## trigonal ordered GaSe0.75S0.25 (space group P3m1), Ga_{i}× center, 32-atom cell
PBE+D3(BJ) results
largest displacement of a host atom: 0.219 Å

## D022 TaGa3, (100) surface, 3.8 Å film
DFT-PBEsol results
work function Φ: 4.00 eV

## C54 TiGe2, (100) surface, 5.0 Å film
DFT-r2SCAN results
remark: doubtful: it includes the strain energy of another functional's geometry
E_surf: 1.47 J/m2

## monoclinic Au1 Ca6 Mg1 (space group C2/m), (010) surface, 8.7 Å film
DFT-PBE results
mean nearest-neighbour distance: 3.136 Å
geometric slab thickness excluding atomic radii: 6.534 Å
shortest nearest-neighbor distance: 2.992 Å

## Ge3Si3P4As2 (space group Cm), sheet, 1 layer
DFT (LDA) results
remark: doubtful
E_vac − E_CBM: 4.17 eV

## monoclinic ordered Ga0.5Al0.5As (space group Cm), (010) surface, 8.0 Å film
DFT-r2SCAN results
mean nearest-neighbour distance: 2.421 Å
geometric slab thickness excluding atomic radii: 6.439 Å
shortest nearest-neighbor distance: 2.397 Å

## Ni1 Ru1, slab model of the (110) surface, about 9 Å thick ({100} on the underlying cubic axes)
DFT-PBE results
D(E) averaged from about 0.2 eV below to about 0.2 eV above EF: 1.601 states/eV per atom

## tetragonal Ir3 V1 (space group I4/mmm), (100) surface, 7.6 Å film
DFT-PBEsol results
D(E) averaged from about 0.2 eV below to about 0.2 eV above EF: 0.967 states/eV per atom

## rhombohedral ordered Cd0.5Hg0.5Te (space group R3m), Al_{Hg} center, 1 in 7
DFT-PBE results
remark: doubtful
ΔE_sub: -0.32 eV

## trigonal As1 Ga2 N1 (space group P3m1), (11-20) surface, 3.6 Å film
DFT (LDA) results
remark: doubtful: it includes the strain energy of another functional's geometry
E_surf: 0.45 J/m2

## α-SnSe
optB88-vdW results
harmonic average of the effective mass of holes over crystal directions: 0.331 m₀
lab value: hole mass = 0.15 m_e (orthorhombic, distorted NaCl)

## rhombohedral Ag1 Cu1 Si1 Sr1 (space group R3m), (11-20) surface, 4.2 Å film
DFT (LDA) results
D(E) averaged from about 0.2 eV below to about 0.2 eV above EF: 0.404 states/eV per atom

## tetragonal La3 P1 Te2 (space group I4/mmm), (110) surface, 6.3 Å film
DFT-r2SCAN results
work function Φ: 2.92 eV

## Sb4Se3Te3 (space group Cm), sheet, 2 layers
DFT (LDA) results
remark: doubtful
VBM depth below vacuum: 5.49 eV

## hexagonal ordered W0.5Mo0.5SeTe (space group P-6m2)
r²SCAN+rVV10 results
single-crystal elastic constant C13: 10.89 GPa
single-crystal elastic constant C33: 45.27 GPa
single-crystal elastic constant C44: 16.57 GPa
VRH Poisson's ratio: 0.204

## tetragonal ordered YSc0.5In0.5N2 (space group I4/mmm), (100) surface, 7.2 Å film
PBE0 results
calculated smallest direct gap: 1.780 eV